{"formula": "hydroxylated monoclinic HfO2(-111) slab with a terminal OH density of 2.3 nm⁻² and a bridging OH density of 2.3 nm⁻²", "case": "reaction O-H* + HfCp(NMe2)3 → O-Hf(NMe2)3* + CpH (HfCp(NMe2)3 = (cyclopentadienyl)tris(dimethylamido)hafnium), in-plane cell area 1.31 nm², pressure of the gas 10 Pa", "xc": "transition-state theory on HSE06-D3(BJ)//r²SCAN+rVV10", "remark": "r2SCAN+rVV10 missed its lab check on sticking probabilities; a lower path may exist; with estimated vibrations", "log10(k/s⁻¹) from the adsorbed state at 250 °C": 5.2}